monoclinic HfO2, complex of a missing O atom and a missing O atom, at O sites with 4 Hf neighbors (average 2.20 Å) and 3 Hf neighbors (average 2.08 Å), spin moment 1 μB in the +1 charge state and 0 μB in the 0 charge state by hybrid DFT (HSE06) (remark: the host also self-traps holes; such energies were too low in their lab check) -> vertical emission energy for radiative hole capture at charge state 0 3.36 eV, vertical valence-band-to-defect transition energy, initial charge +1 4.91 eV